Simulation summary

CaSc2Te4 (space group C2/m, No. 12), temperature: 300 | derived from AMSET without the carriers' screening of phonons (r²SCAN's bands fitted to HSE06's, with spin-orbit coupling), and from the phonons' Boltzmann equation (r²SCAN+rVV10) | p-type zT_max at 300 K using the computed κ_lat: 0.0236
Mg5SeS4 (space group I4/mmm) | derived from AMSET without the carriers' screening of phonons (r²SCAN's bands fitted to HSE06's, with spin-orbit coupling), and from the phonons' Boltzmann equation (r²SCAN+rVV10) | p-type zT_max at 300 K using the computed κ_lat: 0.013